DFT results

Task: estimate the r2SCAN+rVV10 result for the reaction SiH3* → SiH2* + H* (decomposition of an adsorbed fragment; the group's H moves to a surface Al atom that is three or more bonds from its site, and its Si atom bonds to a surface N atom that is two bonds from its site) at two bonded surface atoms (Al-H and N-SiH3) on (101̄0)-oriented AlN surface, otherwise free of adsorbates (simulation cell of area 1.23 nm²).
Answer: final length of the H-Al bond formed in the reaction 1.60 angstrom and final length of the Si-N bond formed in the reaction 1.82 angstrom